The reaction Hf(OiPr)4 → Hf(OiPr)3* + OiPr* (Hf(OiPr)4 = tetraisopropoxohafnium) at a full inhibitor layer of (dimethylamino)trimethylsilane (bound by SiMe3(NMe2) → SiC5H14N* + ½ H2; 2.0 per nm²) on bare W(110) (1.48 nm² cell, gas at 10 Pa) was studied in transition-state theory on optB88-vdW//r2SCAN+rVV10 (remark: not checked against measurements; the inhibitors move aside, over an unknown barrier; with estimated vibrations), where its log10 of the surface reaction rate constant relative to the adsorbed state, k in s⁻¹, T = 250 °C equals -17.9.
Within RPBE//rev-vdW-DF2, CNH(a) → CN(a) + H(a) on NiAl(110)-Al/Ni is found to have an activation barrier relative to the adsorbed reactant of 0.91 eV.
the gas-phase dissociation Fe(dmbd)(CO)2 → Fe(dmbd)(CO) + CO (dmbd: 2,3-dimethylbutadiene) was studied in r2SCAN-D4//ωB97X-D3(BJ) (remark: not checked against measurements; a ground state's spin is unsure), where its dissociation energy at 0 K equals 1.65 eV.
the aqueous conversion of [Ag(C3H4N2)(OH)] (linear, singlet, ligand bound by 1 ring N, protonated at ring N) to [Ag(C3H3N2)(H2O)] (linear, singlet, ligand bound by 1 ring N) (balanced by liquid water; ligand, in any protonation state: pyrazole) was studied in LC-ωPBE-D3(BJ)/SMD//B3LYP-D4 with no outer waters (remark: not checked against measurements), where its standard Gibbs free energy change at 25 °C equals 13.4 kJ/mol.
Within r2SCAN+rVV10, polar orthorhombic ZrO2 (space group 29) with a cation-site Sn fraction of 12.5% (stress-free, one quasi-random Zr28Sn4O64 cell, uniform polarization reversal through the tetragonal structure) is found to have a transition-state volume per cation of 34.02 Å³ and a calculated VBM–CBM gap (at the transition state) of 4.29 eV.
gaseous CoCl2(OMe2) (name: dichloro(dimethyl ether)cobalt) was studied in ωB97X-D3(BJ), where its zero point energy (ZPE) equals 2.307 eV.
enol acetylacetone adsorbed on clean Ta(110) (coverage 0.81 per nm², intact) was studied in r2SCAN+rVV10, where its energy cost of deforming the surface to its adsorbed geometry equals 0.38 eV, its E(adsorbate in adsorbed geometry) − E(relaxed free adsorbate) equals 5.11 eV, its interaction energy of the strained adsorbate and surface in the distortion/interaction analysis equals -9.42 eV and its nonlocal correlation contribution to the adsorption energy (dispersion) equals -0.69 eV.
an 8-layer stack of BN in Ab Bc Ca Ab Bc Ca Ab Bc stacking (sites lettered from the bottom, anions in capitals) was studied in rev-vdW-DF2 (remark: not checked against measurements), where its fixed lattice constant (a = a_monolayer) equals 2.509 Å, its interlayer binding energy per van der Waals gap equals 21.53 meV/Å^2, its electrostatic potential jump from the vacuum below to the vacuum above equals 984.8 mV and its vertical 2D polarization (up is positive) equals 8.720 pC/m.
Within r2SCAN+rVV10 with HSE06 band edges, the point defect Si(Sb) in zinc-blende AlSb (remark: this method missed its lab check) is found to have a q_max (stable charge states) of 0.00 e and a minimum stable charge q_min of -1 e.
Within harmonic transition-state theory on r2SCAN+rVV10//rev-vdW-DF2, the surface reaction Mo(cyclo[CCHCHCHCHCH])(C6H6)(ads) → Mo(C6H6)(ads) + cyclo[CCHCHCHCHCH](ads) on Mo3Si(110) (Si termination) (remark: the same calculation in rev-vdW-DF2 missed its lab check on barriers) is found to have a log10 of the forward rate coefficient in s⁻¹ at 200 °C of 8.8, a log10 of the forward rate coefficient in s⁻¹ at 300 °C of 9.5, a log10 of the forward rate coefficient in s⁻¹ at 400 °C of 10.0 and a log10 of the site-normalized backward rate constant in s⁻¹ at unit coverages, 300 °C of 3.7.
one Cr atom on free-standing pristine monolayer 1H-MoTe2 was studied in HSE06+rVV10 on r2SCAN+rVV10 geometries (remark: not checked against measurements; the top is a crossing of two electronic states; assumes that the spin changes freely), where its activation energy for penetration of the sheet from its lowest-energy site equals 2.12 eV.
Within rev-vdW-DF2, adsorbed CH3N(CH3)CH2CN(CH2)CH3 on Al/Co-terminated CoAl(110) is found to have a q_Bader(ads) of -0.40 e, a work function shift on adsorption at 1 adsorbate per 0.91 nm² of -1.85 eV and an ω_max of the adsorbate (harmonic) of 3052 cm⁻¹.
RuO(tmm) adsorbed on Ru(10-15) (tmm: trimethylenemethane) was studied in rev-vdW-DF2, where its q_Bader(ads) equals -0.97 e, its work function shift on adsorption at 1 adsorbate per 1.35 nm² equals -0.27 eV and its ω_max of the adsorbate (harmonic) equals 3048 cm⁻¹.
The reaction O-H* + HfCl4 → O-HfCl3* + HCl at a full inhibitor layer of bis(dimethylamino)dimethylsilane (bound by SiMe2(NMe2)2 + H* → SiC4H12N* + C2H7N; 1.7 per nm²) on amorphous HfO2 with 6.7 OH/nm² (1.19 nm² cell) was studied in r2SCAN+rVV10 (remark: not checked against measurements; one patch of a glass that a learned potential made; other bonds change too), where its energy change of reaction from isolated reactants to adsorbed products equals -2.23 eV and its reaction energy from the separated reactants to the separated products equals -1.84 eV.
Within r²SCAN, an O atom (bonded to 2 Ga and 1 Zn; 3.31 Å from the defect) at an O vacancy holding two H (charge +2; as one H on metal and a hydroxyl; the missing O was bonded to 3 Ga; nearest metals Ga at 1.8 Å, Ga at 2.4 Å, Ga at 2.8 Å, Ga at 2.9 Å and Ga at 3.1 Å) in a-In–Ga–Zn–O with cation ratio In:Ga:Zn = 1:4:1 (remark: such values missed their lab check; a learned potential made the glass) is found to have a C_Q(¹⁷O) of 4.65 MHz and a quadrupolar asymmetry parameter η_Q of 0.81.
Within B2GP-PLYP-D3(BJ)//ωB97X-D3(BJ), the gas-phase dissociation CoMe(CO)2 → CoMe(CO) + CO (remark: not checked against measurements) is found to have a dissociation energy at 0 K of 0.75 eV.